DFT results

Within r2SCAN+rVV10, S-adsorbed Rh(100) (θ = 0.9 S/nm², initially adsorbate-free surface) (cell area 1.15 nm²) (remark: from a provisional projection; its electronic state is in doubt) is found to have an average S–Rh ICOHP of added S bonded to 4 Rh of -2.76 eV and an average covalent bond order ICOBI between S and Rh for newly added S bonded to 4 Rh of 0.44.